Formula; System; Theory; Remark; Effective coordination number of Zr; Mean bond length of Zr [Å]; Effective coordination number of O; Mean bond length of O [Å]
m-ZrO2 (P21/c); -2% biaxial strain relative to the polar phase's (101) plane, lowest-energy orientation for this phase; r2SCAN+rVV10; the monoclinic phase is strongly distorted; 6.2; 2.122; 3.2; 2.126